First-principles data

Pt12PdIn3 (P4/mmm), Mg substituting for In (site 1 of 2), 1 in 6 by SCAN+rVV10 (remark: doubtful: it includes the strain energy of another functional's geometry) => substitution energy -1.18 eV
U-Ni-Zn compound UNi₄Zn (F4̄3m, no. 216), Hf dopant on a U site, 1-in-4 replacement by r2SCAN-L (remark: doubtful: it includes the strain energy of another functional's geometry) => substitution energy -0.90 eV
Y-Cu-Al compound YCu₃Al₂ (Cmcm, no. 63), La dopant on an Y site, 1-in-4 replacement by r2SCAN meta-GGA => substitution energy -0.13 eV
Sr₂HFCl₂ (P4̄m2, no. 115), Br dopant on a Cl site, 1-in-16 replacement by mBEEF (remark: doubtful: it includes the strain energy of another functional's geometry) => substitution energy 0.61 eV
γ′-TaCo₃, In dopant on a Co site, 1-in-24 replacement by GGA-PBEsol => substitution energy 1.52 eV
PbCd3Se2Te2 (Cm), Sb substituting for Te (next to 4 Cd), 1 in 8 by r2SCAN meta-GGA => substitution energy 1.60 eV
CsCl-type RuSi (Pm3̄m, no. 221), W dopant on a Si site, 1-in-16 replacement by GGA-PBEsol => substitution energy 3.16 eV
chromium carbide (Cr₂₃C₆) (Fm3̄m, no. 225), vanadium dopant on a Cr site (12-fold site), 1-in-23 replacement by DFT-LDA (remark: doubtful: it includes the strain energy of another functional's geometry) => substitution energy -0.21 eV
scandium germanide (Sc₂Ge) (P4/nmm, no. 129), Bi dopant on a Ge site, 1-in-8 replacement by WC (remark: doubtful: it includes the strain energy of another functional's geometry) => substitution energy 0.43 eV
A-type Y₂O₃, Gd dopant on an Y site, 1-in-18 replacement by r2SCAN meta-GGA => substitution energy 0.37 eV
scandium chromium hydride (Sc₂CrH₆) (Fm3̄m, no. 225), vanadium dopant on a Cr site, 1-in-4 replacement by r2SCAN+rVV10 => substitution energy 0.84 eV
Ti-Ta-Sn compound Ti₂TaSn (P4₂/mmc, no. 131), Hf dopant on a Ti site, 1-in-16 replacement by r2SCAN+rVV10 (remark: doubtful: it includes the strain energy of another functional's geometry) => substitution energy 0.18 eV